Cs2U3RuO12 [R-3m] / r2SCAN meta-GGA / Ru spin moment magnitude (with SOC) 1.05 μB
K3Sr2WO6 [P-1, triclinic] / r2SCAN+U / W spin moment magnitude (with SOC) 0.43 μB / net spin magnetisation including spin-orbit coupling 0.96 μB per formula unit
YbCmSe3 [Cmcm, orthorhombic] / r2SCAN+rVV10 / Yb spin moment magnitude (with SOC) 0.54 μB / abs(ms) on Cm (SOC) 6.59 μB / net spin magnetisation including spin-orbit coupling 6.11 μB per formula unit
NaLiPu2Br8 [P2/m] / r2SCAN+rVV10 / Pu spin moment magnitude (with SOC) 4.61 μB
Sr3LaBi4Cu2O12 [P1] / r2SCAN+U+rVV10 / Cu spin moment magnitude (with SOC) 0.58 μB
CoPtGa2 [P4/mmm, tetragonal] / r2SCAN meta-GGA / Co spin moment magnitude (with SOC) 1.10 μB / net spin magnetisation including spin-orbit coupling 1.03 μB per formula unit
ZnCoPuO6 [P-31c] / r2SCAN+U / Pu spin moment magnitude (with SOC) 1.16 μB / net spin magnetisation including spin-orbit coupling 0.95 μB per formula unit
Tl3Cu2CrF9 [C2/m, monoclinic] / r2SCAN+U / Cu spin moment magnitude (with SOC) 0.41 μB / Cr spin moment magnitude (with SOC) 2.42 μB / net spin magnetisation including spin-orbit coupling 3.99 μB per formula unit
KTlNiF6 [P-31c, trigonal] / r2SCAN+U / Ni spin moment magnitude (with SOC) 1.75 μB / net spin magnetisation including spin-orbit coupling 2.00 μB per formula unit
Tl3La2US6 [C2/m, monoclinic] / r2SCAN+rVV10 / U spin moment magnitude (with SOC) 2.34 μB
Np2CmO6 [C2, monoclinic] / r2SCAN+U / abs(ms) on Cm (SOC) 6.19 μB / net spin magnetisation including spin-orbit coupling 11.58 μB per formula unit
Na4Pu3HfTe8 [R-3m, rhombohedral] / r2SCAN+rVV10 / Pu spin moment magnitude (with SOC) 4.93 μB / Hf spin moment magnitude (with SOC) 0.17 μB / net spin magnetisation including spin-orbit coupling 15.56 μB per formula unit